Within r2SCAN with half a core hole, an O atom (neighbours Ga at 1.82 Å (which has 4 O), Ga at 1.85 Å (4 O), In at 2.15 Å (5 O); 3.75 Å from the defect) at an O vacancy (charge +2; the missing O was bonded to 1 In, 1 Ga and 2 Zn; nearest metals Zn at 1.9 Å, Ga at 2.2 Å, In at 2.6 Å, Zn at 2.7 Å and Zn at 3.0 Å) in amorphous InGaZnO4 of low density (4.75 g/cm³) (1 eV broadening, energy scale calibrated to ZnO's measured peak) (remark: not checked against measurements; a learned potential made the glass; includes a lasting rearrangement of the glass) is found to have a peak absorption cross section at the oxygen K edge (1st peak out of 4) of 1.08 Mb, a σ<sub>abs</sub> at O K-edge peak 2 of 4 of 0.97 Mb, an O K-edge XANES peak cross-section (peak 3 of 4) of 0.51 Mb and a cross section at the 4th of 4 maxima in the O K-edge XANES of 0.56 Mb. Within r²SCAN, an O atom (bonded to 4 Zn; 3.26 Å from the defect) at an O vacancy holding one H (charge +1; as H on metal; the missing O was bonded to 4 Zn; nearest metals Zn at 1.9 Å, Zn at 1.9 Å, Zn at 2.1 Å, Zn at 2.6 Å and Zn at 3.2 Å) in amorphous In-Zn oxide (In:Zn = 1:5) (remark: not checked against measurements; a learned potential made the glass; without the cell's charged background, about 0.2 eV higher per unit of positive charge; with the core hole its sign may differ) is found to have an initial-state O 1s core-level shift (CLS) from the mean O binding energy in the defect-free film of 0.28 eV and a defect-induced initial-state shift in the O 1s binding energy of the same atom of 0.12 eV.